* hydroxylated hexagonal La2O3(0001), with 10.0 OH per nm², etch step *La + *OH + HF(g) → *La-F + H2O(g) (HF turning OH into H2O), periodic slab with a lateral area of 1.20 nm²: r²SCAN+rVV10 (remark: not checked against measurements; a better way to the gas may need less; a higher saddle may lie on the way; the saddle covers only a later part of the step; the surface has many forms, and lower ones may exist; the surface is metastable, as it has a lower form) max(E_later − E_earlier) over all pairs of states on the reaction pathway, desorption included 1.04 eV
* HfSiO4 (I41/amd), Al on Si's site next to Al on Si's site, charge -1, spin 1/2, about Cs symmetry, nucleus: Al with 4 O at 1.72 to 1.73 Å, part of the defect, 3.29 Å from the atom with the most spin: PBEsol on HSE06 geometries (remark: this charge is never the stable one; the isotropic part lacks core polarization) isotropic component of the aluminum-27 hyperfine interaction -6.50 MHz, ²⁷Al anisotropic hyperfine constant b (A∥ = a + 2b) 0.28 MHz
* RhCl3 adsorbed on Rh(111) precovered with 6.0 Cl per nm², 1.01 nm² cell: rev-vdW-DF2 (remark: an adsorbed state may be short-lived) shortest bond from adsorbate Rh to surface Rh 2.44 Å, smallest bond length between Cl of the adsorbate and Rh of the surface 2.33 Å, longest Rh–Cl bond in the adsorbed species 2.36 Å
* polar orthorhombic (Pca21) ZrO2 with Ge on 3.12% of the cation sites and Ti on 3.12% of the cation sites, unstressed, a single quasi-random Zr30GeTiO64 supercell, uniform P reversal in which polar and spacer layers trade places: DFT (r2SCAN) (remark: the same calculation in r2SCAN+rVV10 missed its lab check; real films switch at far lower fields) intrinsic coercive field from the maximum slope of the switching path, forward 6.7 MV/cm, intrinsic Ec from the steepest slope of the path (backward) 6.7 MV/cm